Calculated properties

| Crystal | Space group | Theory | Remark | Result |
|---|---|---|---|---|
| natisite-type Li2VSiO5 | - | r²SCAN+U | - | root-mean-square displacement of lithium along the c axis at 298 K 0.145 Å; root-mean-square displacement of lithium perpendicular to the c axis at 298 K 0.153 Å; root-mean-square displacement of vanadium along the c axis at 298 K 0.073 Å; root-mean-square displacement of vanadium perpendicular to the c axis at 298 K 0.063 Å; root-mean-square displacement of silicon along the c axis at 298 K 0.073 Å; root-mean-square displacement of silicon perpendicular to the c axis at 298 K 0.057 Å |
| TmNi4In | F-43m, cubic | DFT-r2SCAN | - | maximum phonon energy 38 meV |
| PbAl2O4 | Ama2 | DFT-r2SCAN | signs depend on the cell's orientation | r51 (ionic) -3.04 pm/V; r42 (ionic) 1.02 pm/V; r13 (ionic) -1.15 pm/V; r23 (ionic) -1.00 pm/V; r33 (ionic) 1.14 pm/V |
| Ba3In2P4 | Pnnm, orthorhombic | r²SCAN+rVV10 and r²SCAN | - | ⟨ħω_LO⟩ 31 meV |
| NiV3O8 | C2, monoclinic | r²SCAN+U and HSE06 | - | wavenumber of the most intense infrared band 764 cm-1; intensity of the strongest IR band 4439 km/mol; total IR intensity 16674 km/mol; highest polar LO phonon frequency 1014 cm-1 |
| Na2CuP2O7 | C2/c | DFT-r2SCAN | - | mean on-site force constant Φii of Na 58 N/m; mean on-site force constant Φii of Cu 231 N/m; mean on-site force constant Φii of P 1016 N/m; mean on-site force constant Φii of O 360 N/m |
| BaPd2O3 | I41/amd, tetragonal | DFT-r2SCAN | without LO-TO splitting | highest Γ-point phonon frequency 656 cm-1 |
| DyCo(CN)6 | P63/mmc, hexagonal | DFT-r2SCAN | - | phonon contribution to the Helmholtz free energy (T = 50 K) 109 meV/atom; phonon contribution to the Helmholtz free energy (T = 100 K) 107 meV/atom; phonon contribution to the Helmholtz free energy (T = 200 K) 97 meV/atom; phonon contribution to the Helmholtz free energy (T = 298 K) 80 meV/atom; phonon contribution to the Helmholtz free energy (T = 600 K) -5 meV/atom; phonon contribution to the Helmholtz free energy (T = 1000 K) -166 meV/atom |